- Cu2Sr2OSeF2 (P4mm): PBEsol (remark: doubtful) hole eff. mass (directional harmonic avg.) 0.768 m_e
- Cd2ZnTe3 (C2): r²SCAN hole eff. mass (directional harmonic avg.) 0.234 m_e
- ordered Hg0.25Zn0.75S0.75Se0.25 (R3m): rev-vdW-DF2 hole eff. mass (directional harmonic avg.) 0.251 m_e
- GaB4AsP3Sb (P1): HSE06 hole eff. mass (directional harmonic avg.) 0.309 m_e, mixing enthalpy with respect to I-4 GaB4P4Sb and I-4 GaB4As4Sb 2.168 meV/atom